Calculated properties

According to transition-state theory on r2SCAN+rVV10, one triplet O2 molecule in amorphous Y2O3 network (remark: not checked against measurements; a learned potential made the glass; the search can miss sites where the gas takes an electron or reacts; for the intact gas, which may also react with the glass; may be too low, as a cell with no path isn't counted; uncertain by an order of magnitude or more; a real film may be far more permeable; in some cells the gas reacts beyond the saddle, or the gas is partly an ion, which semilocal DFT favours, or some of the gas's spin passes to the glass, or a lower path may be missing, or the top is approximate, as no saddle converged, or counted from a lower form of the glass, or one of the path's saddles is unconfirmed, so the barrier may be too low, or the barrier is only a lower bound for its path) has a log10 of the permeability coefficient in mol/(m·s·Pa) at infinite dilution and 25 °C, median over 3 simulation cells of -59.1, a log10 of the permeability coefficient in mol/(m·s·Pa) at infinite dilution and 200 °C, median over 3 simulation cells of -43.2 and a log10 of the permeability coefficient in mol/(m·s·Pa) at infinite dilution and 400 °C, median over 3 simulation cells of -35.1.
At the ωB97M-V//ωB97X-D3(BJ) level, the gas-phase reaction Ru(C2H5)Cp(CO)2 + Si(CH3)(OSiH3)3 → Ru(C2H5)(CH3)(CO)2 + Si(OSiH3)3(cyclo[CHCHCHCHCH]) (second reactant: a molecular model of a methyl; surface modeled: a low-k organosilicate) (remark: not checked against measurements; another of the model's groups binds in the highest saddle, which may lie too low; part of the path wasn't followed, so the barrier may be higher) shows a ΔH‡ (298 K, singlet path, vs. separated reactants) of 251.3 kJ/mol.
At the DFT (r2SCAN) level, tellurium on the arsenic sublattice at the As-core Lomer dislocation in GaAs in F-43m (Burgers vector 1/2⟨110⟩, line along ⟨110⟩, glide plane (001), core structure: 5/7 ring, one defect per 16.0 Å of line) (remark: the crystal between the cell's cores is strongly sheared) shows a nearest-neighbor distance of Te in bulk, q = +1 of 2.68 Å and a Löwdin partial charge of Te in the bulk for the +1 charge state of 0.30 e.
At the r2SCAN ΔSCF on r2SCAN+rVV10 geometries level, a Cl atom (bonded to Si, and to Ta of the surface; one of 3 alike) of intact adsorbed SiCl4 on clean c-TaN(100) with a distorted structure (adsorbed at an areal density of 0.65/nm²) (remark: its lab check passed, but had no case like this; the thin slab distorts; the surface is metastable, as it has a lower form; partly dissociated, with a bond stretched by over 18%; the slab is probably too thin, so it may be 0.4 eV off; at best metastable, as a reacted form is lower) shows a Cl 2p3/2 core-level binding energy (CLBE, Fermi-level reference, aligned to one measured peak) of 199.32 eV.
At the ωB97X-D3(BJ) level, the gas-phase oxidative addition Rh(acac)(cod) + CH4 → RhH(acac)(CH3)(cod) (acac: acetylacetonate, cod: 1,5-cyclooctadiene) (remark: a species has a lower, rearranged form) shows a q_Hirshfeld(Rh) in the product of 0.42 e.
At the hybrid DFT (HSE06) level, oxygen interstitial near the heterointerface of an amorphous HfO2 film on amorphous SiO2 (1.0 Å inside amorphous HfO2 from interface 2, 2×Hf + 1×O bonding in charge state +2, 2×Hf + 1×Si in charge state -2) (remark: one site in one model; a metastable level; this method missed its lab check) shows a +2/+1 trap level above the valence band edge of amorphous HfO2 of 1.62 eV, an E_CBM(a-HfO2) − ε(+2/+1) of 3.93 eV, a +2/+1 trap level above the valence band edge of amorphous SiO2 of 2.10 eV and an E_CBM(a-SiO2) − ε(+2/+1) of 5.37 eV.
At the DFT (r2SCAN) level, an H atom (of a hydroxyl; nearest O at 0.985 and 1.78 Å; its O has In at 2.22 Å (which has 6 O), In at 2.25 Å (6 O), In at 2.27 Å (6 O)) at interstitial H (charge +1; as a hydroxyl; nearest metals In at 2.4 Å, In at 2.7 Å, In at 2.8 Å, In at 2.9 Å and In at 3.7 Å) in amorphous form of In2O3 (remark: such values missed their lab check, which had only other elements; a learned potential made the glass) shows a C_Q(²H) of 0.236 MHz and a quadrupolar asymmetry of 0.01.
According to DD-r2SCAN, C on O's site next to La on Hf's site in monoclinic HfO2 in P21/c (on the O site with 4 Hf neighbours at a mean 2.20 Å, net spin 1 μB at charge 0 and 0 μB at charge -1) (remark: the host also self-traps holes; such values missed their lab check) has an Eem^vert (h⁺ capture, initial q = -1) of 2.56 eV and a vertical hole photoionization energy of the defect in charge state 0 of 4.90 eV.
At the rev-vdW-DF2 level, the Ta adatom on SiCl-precovered, Si-terminated TaSi2(10-12) (2.6 SiCl per nm²) (periodic surface cell of 1.53 square nanometres) shows a smallest bond length between Ta of the adsorbate and Si of the surface of 2.46 Å and a shortest adsorbate-surface Ta-Ta bond length of 2.99 Å.
According to DFT (r2SCAN), Cr_i in a-SiCN:H ([H] = 39 at.%) (averaged over the lowest-energy site in each cell) (remark: not checked against measurements; the glass is a bond-switching model) has a charge-state transition level (2+/+) referenced to the VBM of 0.99 eV and a charge-state transition level (+/0) referenced to the VBM of 1.38 eV.
According to harmonic transition-state theory on RPBE//rev-vdW-DF2, H2* dissociation to 2 H* on tetragonal-phase MoSi2(112) (Si-terminated, 8.1 Cl/nm² precoverage) (periodic surface cell of 1.24 square nanometres) (remark: the surface itself rearranges; the layer rearranges into a lower form than its reference; the layer has a lower arrangement that the search missed; counts from the reactant's rearranged layer; may include a further rebuilding of the surface; DFT didn't follow the whole path) has a log10 of the forward rate constant in s⁻¹ at 200 °C of -2.1, a log10 of the forward rate constant in s⁻¹ at 300 °C of 0.1 and a log10 of the forward rate constant in s⁻¹ at 400 °C of 1.6.
At the LAK on r2SCAN geometries level, an In atom (bonded to 6 O; 2.97 Å from the defect) (the higher in coupling of 2 such) at interstitial H (charge -1; as a hydroxyl; nearest metals Zn at 2.4 Å, In at 2.5 Å, Zn at 2.7 Å, In at 2.8 Å and In at 3.0 Å) in amorphous mixed oxide of indium, gallium and zinc in the atomic proportions 4:1:1 (remark: such values missed their lab check, which had only other elements; a learned potential made the glass; it may ionize in a larger cell; metals trap two of the electrons, and in HSE06 such forms are almost never as stable as charge +1) shows an indium-115 quadrupolar coupling C_Q of 185 MHz.